DFT results

tetragonal (P4mm) BaTiO3(001) sandwiched between short-circuited Cr(001) electrodes, 17 cation planes thick, ending in BaO, bcc Cr strained to fit the film, started as one domain, polarity named as it started, planes counted from the interface that the polarization points away from; r2SCAN+rVV10 (remark: not checked against measurements; the film split into two opposed domains, so its polarization and field are only means); local density of states at the Fermi energy in cation plane 13: 0.012 per eV per cation; local density of states at the Fermi energy in cation plane 14: 0.80 per eV per cation; local density of states at the Fermi energy in cation plane 15: 0.0075 per eV per cation; local density of states at the Fermi energy in cation plane 16: 0.41 per eV per cation; local density of states at the Fermi energy in cation plane 17: 0.050 per eV per cation